Computed values

| Formula | System | Theory | Remark | ¹⁷O quadrupole coupling C_Q (eQV_zz/h) [MHz] | Quadrupolar asymmetry parameter ηQ |
|---|---|---|---|---|---|
| amorphous InGaZnO4 of low density (5.53 g/cm³) | O atom (bonded to 2 Ga and 1 Zn at 1.83 to 2.02 Å), defect-free, quenched sample 8 | DFT-r2SCAN | such values missed their lab check; a learned potential made the glass | 4.67 | 0.59 |